## OH-terminated amorphous SiO2 (4.1 OH nm⁻²), band of the umbrella of CH3 bonded to O (mixed with the scissor of CH2 bonded to two C; 3 modes per cell) at the reacting site after the step O-H* + Si(nPr)(OMe)3 → O-Si(nPr)(OMe)2* + MeOH, cell area 1.5 nm²
r2SCAN+rVV10 results
remark: one small patch, and a learned potential made the glass; the product may have lower forms
share of the named motion in the band: 60 %